DFT results

Task: estimate the RPBE//rev-vdW-DF2 result for the elementary step CHNH2* + * → NH2* + CH* on Mo(321) (remark: not checked against measurements).
Answer: reaction energy with each species adsorbed separately -1.53 eV

Q: What does optB88-vdW//rev-vdW-DF2 give for the reaction CH* + O* → OH* + C* on Ru(0001) (remark: not checked against measurements)?
A: The reaction energy with each species adsorbed separately is 0.81 eV.

Task: estimate the ωB97M-V//r2SCAN+rVV10 result for the reaction O-H* + Hf(NEtMe)4 → O-Hf(NEtMe)3* + HNEtMe (Hf(NEtMe)4 = tetrakis(ethylmethylamido)hafnium) at a full inhibitor layer of bis(dimethylamino)dimethylsilane (bound by SiMe2(NMe2)2 + H* → SiC4H12N* + C2H7N; 2.1 per nm²) on amorphous SiO2 surface with an OH density of 4.1 nm⁻² (A = 1.45 nm² per cell) (remark: not checked against measurements; one patch of a glass that a learned potential made; the slab has a lower form).
Answer: reaction energy with the products still adsorbed, referenced to the separated reactants -1.36 eV and reaction energy including product desorption, relative to the separated reactants -1.05 eV

Q: What does r2SCAN+rVV10//rev-vdW-DF2 give for CH2CHCHCHCHCHCC* → CHCHCHCHCHCHCC* + H* on Cu(111) (remark: not checked against measurements)?
A: The reaction energy with each species adsorbed separately is 0.25 eV.

Task: estimate the RPBE//rev-vdW-DF2 result for *CNH → *CN + *H on the Al/Co-terminated CoAl(110) facet (remark: not checked against measurements).
Answer: reaction energy with each species adsorbed separately -0.39 eV

Q: What does optB88-vdW//rev-vdW-DF2 give for the bond scission of adsorbed CHNH2 that gives NH2* and CH* on Si-terminated MoSi2(112) with the tetragonal crystal structure (remark: not checked against measurements; the surface itself rearranges)?
A: The reaction energy with each species adsorbed separately is -1.45 eV.

Q: What does optB88-vdW//rev-vdW-DF2 give for CH3C(O)CHCHCHC* → CH2C(O)CHCHCHC* + H* on Rh(211) (remark: not checked against measurements)?
A: The reaction energy with each species adsorbed separately is 0.14 eV.